* ilmenite-type NiTiO₃: r²SCAN bulk modulus 202 GPa
* In3GaBi4 in P-43m: r2SCAN+rVV10 volume per atom 32.3 Å3/atom
* MgAl₂Te₄ in No. 82: r2SCAN+rVV10 mass per unit volume 4.34 g/cm3, signed distance to the hull of all other phases (positive above) -19 meV atom⁻¹, cohesion energy 3.45 eV per atom
* Mn₈Ge in No. 139, (100)-oriented surface: r²SCAN surface formation energy 1.66 J/m²
* CdGa₂SnAs₄ in No. 121: r²SCAN calculated band gap 0.22 eV
* Ti2NbAl5 in I4/mmm, (101) surface: r²SCAN electron work function 4.12 eV
* La₂NiO₄ in No. 64: r2SCAN+U mass per unit volume 6.96 g/cm3, signed distance to the hull of all other phases (positive above) 10 meV atom⁻¹; vs measured: La2NiO4 (Fmmm): density = 7.02 g/cm³ (powder, 298 K, from literature cell parameters, X-ray density)
* ZrS3 in P21/m: rev-vdW-DF2 mass per unit volume 3.75 g/cm3, signed distance to the hull of all other phases (positive above) -102 meV atom⁻¹; vs measured: density = 3.82 g/cm³